NbNiCo4 (F-43m) was studied in r2SCAN (remark: doubtful), where its isotropic aggregate V_P equals 5.870 km/s, its speed of sound (shear waves, polycrystal) equals 2.975 km/s and its Debye temperature from elastic constants equals 433.8 K.